[r2SCAN+U] Fe₂TiO₅ (iron(III) titanate) in Cc: shear modulus = 85 GPa, E = 221 GPa
[r2SCAN+rVV10] LaNdMn₂As₂Te₂ in P3m1: shear modulus = 18 GPa, E = 47 GPa
[r2SCAN+U] TiWF₆ in P1̄: shear modulus = 19 GPa, E = 45 GPa
[r²SCAN] CsAg₂Fe₃F₁₂ in P1: shear modulus = 15 GPa, E = 38 GPa
[r²SCAN] SrTh₂H₆ in P3̄m1: shear modulus = 36 GPa, E = 93 GPa
[r²SCAN] La₂Sn₂Te in I4/mmm: shear modulus = 28 GPa, E = 72 GPa
[r2SCAN+U] TlFeO2 in P21: shear modulus = 18 GPa, E = 45 GPa
[r²SCAN] TiVN₂ in Pmmn: shear modulus = 188 GPa, E = 460 GPa
[r²SCAN] NbNiC in Pmma: shear modulus = 131 GPa, E = 334 GPa
[r²SCAN] Mn₃Si (trimanganese silicide) in Pm3̄m: shear modulus = 101 GPa, E = 245 GPa
[r²SCAN] Zr₈NbPb₃C₆ in P6₃/mcm: shear modulus = 96 GPa, E = 237 GPa
[r²SCAN] Cs2SnI4Cl2 in C2/m: shear modulus = 5 GPa, E = 12 GPa
[r²SCAN] Mg2SiO4 in Cmmm: shear modulus = 112 GPa, E = 270 GPa; vs measured: Mg2SiO4 (forsterite, Pnma): Young's modulus 201.39 GPa; Mg2SiO4 (olivine, Pnma): shear modulus 81.08 GPa (single crystal, 298 K, Hill average from single-crystal elastic constants, ultrasonic pulse)
[r2SCAN+rVV10] NiTe₇O₁₅ in P1: shear modulus = 21 GPa, E = 52 GPa
[r²SCAN] RhVO₄ (rhodium orthovanadate) in Cmcm: shear modulus = 56 GPa, E = 143 GPa
[r²SCAN] hexagonal lanthanum sesquioxide: shear modulus = 43 GPa, E = 115 GPa
[r²SCAN] ZrCoPdIn in F4̄3m: shear modulus = 61 GPa, E = 161 GPa
[r²SCAN] zinc blende vanadium(III) nitride in F4̄3m: shear modulus = 47 GPa, E = 131 GPa; vs measured: VN (Fm-3m): shear modulus 159 GPa (isotropic average); VN (cubic, Fm-3m): Young's modulus 380 GPa (298 K)
[r²SCAN] Ba₃NF₃ in P2₁/m: shear modulus = 21 GPa, E = 54 GPa
[r²SCAN] Th₂Fe₃Si₄ in Cmcm: shear modulus = 87 GPa, E = 208 GPa
[r²SCAN] Mn4Fe3S7 in Pmmn: shear modulus = 15 GPa, E = 37 GPa
[r²SCAN] TiTa₂Co₉ in P3̄m1: shear modulus = 79 GPa, E = 213 GPa
[r²SCAN] MgCN₂ (magnesium carbodiimide) in R3̄m: shear modulus = 31 GPa, E = 85 GPa
[r2SCAN+rVV10] SrCdGe in Pnma: shear modulus = 32 GPa, E = 80 GPa